r2SCAN+rVV10 predicts that Ba2MnS4 (Pnma) has a formation energy per atom of -1.7 eV atom⁻¹.